Q: What does r2SCAN give for the (0001) surface of CoIrAl6 (P-6m2) (no spin)?
A: The surface formation energy is 1.60 J/m².

Q: What does r2SCAN give for the (001) surface plane of YMg5Al9C10 (P1, #1)?
A: The surface formation energy is 1.34 J/m².